compound & system & functional & remark & initial-state S 2p binding-energy shift caused by the defect (mean over 2 atoms 3.2 Å from the defect's centre, the higher in value of 2 sorts there) [eV] & initial-state O 1s binding-energy shift caused by the defect (one atom 3.4 Å from the defect's centre) [eV] & initial-state Mo 3d binding-energy shift caused by the defect (mean over 2 atoms 3.9 Å from the defect's centre) [eV] & initial-state O 1s binding-energy shift caused by the defect (one atom 3.9 Å from the defect's centre) [eV] & initial-state Hf 4f binding-energy shift caused by the defect (one atom 4.0 Å from the defect's centre) [eV] & initial-state Mo 3d binding-energy shift caused by the defect (one atom 4.1 Å from the defect's centre) [eV] \\
\hline
single-layer MoS$_2$ with an amorphous HfO$_2$ overlayer & S vacancy (charge 0; 1.5 Å into the monolayer MoS2 from the interface; nearest its centre are Mo at 2.3 Å, Mo at 2.4 Å and Mo at 2.5 Å) in a stack & PBEsol on HSE06+D3(BJ) geometries & atoms' shifts narrowly missed their lab check; one small model of the interface & 0.00 & 0.00 & 0.02 & -0.01 & 0.01 & 0.01 \\